1. TiMnGeO5 in Pnma: r2SCAN+U (remark: without LO-TO splitting) ω_max(Γ) 913 cm⁻¹
2. InGaO3 in R-3, carriers: electrons: a thermal average over PBEsol's bands (fitted to HSE06's) n-type conductivity effective mass from HSE06 bands 0.236 m_0
3. ordered Hg0.5Cd0.25Zn0.25Se in P-42m: r2SCAN+rVV10 magnetic moment 0.00 Bohr magnetons per atom
4. W3Gd2O12 in P2_13: DFT (r2SCAN) (remark: the magnetic order is undecided) largest local moment 6.86 μ_B, net magnetization 0.00 T, magnetic energy difference ΔE = E_other − EFM (lowest-energy other order) 0.0 meV per magnetic atom
5. NbV2O7 in Pa-3: DFT (r2SCAN) ΔEf -2.66 eV/atom
6. delafossite CuInO2 in R-3m, temperature: 300: r2SCAN+U κL along c at 300 K (r2SCAN+U, phonon BTE) 38.21 W/(m·K)
7. In2Zn4As3I5 in Cmm2: r2SCAN+rVV10 compression modulus 25 GPa
8. Ni5GeO8 in R-3m: r2SCAN+U density 5.86 g/cm³, formation energy with respect to competing phases 83 meV per atom, electronic density of states at the Fermi level N(EF) 0.24 per eV per atom
9. WV2O6 in P-31m: r2SCAN+U shear modulus G 131 GPa, Young modulus 335 GPa
10. ordered PtTe0.5Se0.5 in P4_22_12: hybrid DFT (HSE06) magnetic moment 0.00 Bohr magnetons per atom
11. TiHfBiAgO6 in R3: DFT (r2SCAN) compression modulus 119 GPa
12. TlLa2VMo2O12 in C2/c: DFT (PBEsol) shear modulus G 29 GPa, Young modulus 78 GPa